According to r²SCAN+rVV10, the reaction O-H* + InCp → O-In* + CpH (first ligand exchange) on amorphous InGaZnO₄ with a surface OH density of 6.9 nm⁻² (1.16 nm² cell) (remark: one patch of a glass that a learned potential made) has a Hirshfeld charge of the reacting In atom (at the transition state) of 0.29 e, a highest occupied level of the slab (after the step, with any gaseous product gone, relative to vacuum) of -5.82 eV, a lowest unoccupied level of the slab (after the step, with any gaseous product gone, relative to vacuum) of -3.98 eV and a change in the cell's outward dipole (after the step, with any gaseous product gone, from the surface before the step) of 0.01 e Å.